Computed values

Task: estimate the HSE06 hybrid DFT result for Bi3O6Y (space group Ia-3, No. 206).
Answer: optical permittivity ε_opt 5.41, minimum optical phonon frequency at q = 0 -129 cm-1 and maximum phonon frequency ω_max at Γ (with NAC) 546 cm-1